DFT results

Calculations on the F-43m AlAs host with cadmium incorporated at 3.12% of the aluminum lattice positions (6.8×10²⁰ cm⁻³) (regularly spaced neutral dopants, constrained to the pristine r2SCAN cell, no SO coupling) with LAK on r2SCAN geometries (remark: not checked against measurements) yield a depth of E_F below the valence-band edge for rigid undoped-host bands with the same hole count of 0.146 eV and a density of states at the Fermi energy for a rigid-band model of the pristine host with equal hole density of 6.9e+21 per eV per cm³.
With TASK on r2SCAN geometries, we obtain for Si3Ge (P-4m2) with a substitutional Tl concentration of 3.8×10²⁰/cm³ (3.12% of Ge lattice sites) (atomically ordered alloy, neutral dopants on a regular lattice, r2SCAN cell of the dopant-free crystal, SOC off) (remark: not checked against measurements) a penetration of the Fermi level into the valence band of 0.199 eV and a conduction band edge energy measured from the Fermi level of 0.801 eV.
With TASK on r2SCAN geometries, we obtain for GaAlAs2 (P-4m2) with a substitutional Be concentration of 6.8×10²⁰/cm³ (6.25% of Al lattice sites) (atomically ordered alloy, neutral dopants on a regular lattice, r2SCAN cell of the dopant-free crystal, SOC off) (remark: not checked against measurements) a penetration of the Fermi level into the valence band of 0.195 eV and a conduction band edge energy measured from the Fermi level of 2.150 eV.
With LAK on r2SCAN geometries, we obtain for Si3Ge (P-4m2) with a substitutional Ga concentration of 2.5×10²⁰/cm³ (0.694% of Si lattice sites) (ordered alloy, periodic neutral dopants, site beside 2 Si and 2 Ge, undoped r2SCAN lattice, site symmetry mm2, no SOC) (remark: not checked against measurements; another form is close in energy, and other methods may prefer it) a valence band maximum relative to the Fermi level in the undoped crystal with the same hole density and a uniform neutralising background of 0.143 eV.
Calculations on BP:Be (F-43m, [Be] = 1.3×10²¹ cm⁻³, 3.12% of the B sublattice) (regularly spaced neutral dopants, constrained to the pristine r2SCAN cell, no SO coupling) with HSE06 on r2SCAN geometries (remark: not checked against measurements) yield a valence band maximum relative to the Fermi level in the undoped crystal with the same hole density and a uniform neutralising background of 0.365 eV.
Calculations on the F-43m GaSb host with beryllium incorporated at 1.56% of the gallium lattice positions (2.7×10²⁰ cm⁻³) (periodic dopant array, charge state q = 0, cell fixed to the undoped r2SCAN+rVV10 lattice, no SOC) with LAK on r2SCAN geometries (remark: not checked against measurements) yield a penetration of the Fermi level into the valence band of 0.162 eV and a conduction band edge energy measured from the Fermi level of 0.930 eV.
Calculations on AlAs:Zn (F-43m, [Zn] = 1.4×10²¹ cm⁻³, 6.25% of the Al sublattice) (regularly spaced neutral dopants, constrained to the pristine r2SCAN cell, no SO coupling) with LAK on r2SCAN geometries (remark: not checked against measurements) yield a penetration of the Fermi level into the valence band of 0.200 eV and a conduction band edge energy measured from the Fermi level of 2.298 eV.
Calculations on Sb-substituted 2H-WSe2 (P63/mmc, 6.25% of the Se sublattice, 2.0×10²¹ dopants/cm³) (bulk layered material, ordered neutral dopants, lattice constants fixed at pristine r2SCAN+rVV10 values, SOC neglected) with LAK on r2SCAN+rVV10 geometries (remark: not checked against measurements) yield a depth of E_F below the valence-band edge for rigid undoped-host bands with the same hole count of 0.466 eV and a density of states at the Fermi energy for a rigid-band model of the pristine host with equal hole density of 1.1e+22 per eV per cm³.
Calculations on BP:C (F-43m, [C] = 1.3×10²¹ cm⁻³, 3.12% of the P sublattice) (regularly spaced neutral dopants, constrained to the pristine r2SCAN cell, no SO coupling) with HSE06 on r2SCAN geometries (remark: not checked against measurements) yield a valence band maximum relative to the Fermi level in the undoped crystal with the same hole density and a uniform neutralising background of 0.365 eV.
With TASK on r2SCAN geometries, we obtain for GaP:Ge (F-43m, [Ge] = 1.5×10²¹ cm⁻³, 6.25% of the P sublattice) (regularly spaced neutral dopants, constrained to the pristine r2SCAN cell, no SO coupling) (remark: not checked against measurements) a depth of E_F below the valence-band edge for rigid undoped-host bands with the same hole count of 0.356 eV and a density of states at the Fermi energy for a rigid-band model of the pristine host with equal hole density of 6.9e+21 per eV per cm³.
Calculations on ZnSe:N (F-43m, [N] = 1.4×10²¹ cm⁻³, 6.25% of the Se sublattice) (regularly spaced neutral dopants, constrained to the pristine r2SCAN cell, no SO coupling) with LAK on r2SCAN geometries (remark: not checked against measurements) yield a depth of E_F below the valence-band edge for rigid undoped-host bands with the same hole count of 0.220 eV and a density of states at the Fermi energy for a rigid-band model of the pristine host with equal hole density of 9.7e+21 per eV per cm³.
Calculations on SiGe:Mg (F-43m, [Mg] = 1.5×10²¹ cm⁻³, 6.25% of the Si sublattice) (atomically ordered alloy, neutral dopants on a regular lattice, r2SCAN cell of the dopant-free crystal, SOC off) with TASK on r2SCAN geometries (remark: not checked against measurements) yield a valence band maximum relative to the Fermi level in the undoped crystal with the same hole density and a uniform neutralising background of 0.739 eV.